formula; space group; functional; volume [Å³ per atom]
B2CaHfO6; #148; PBEsol; 11.2
LiIr4Pt2Cu intermetallic; #156; r2SCAN; 14.0